First-principles data

compound & space group & system & functional & substitution energy [eV] \\
\hline
Ni$_{3}$InBi & P$\bar{6}$m2 & substitutional Ga impurity at the In site, 1 in 6 & DFT (PBE) & -0.05 \\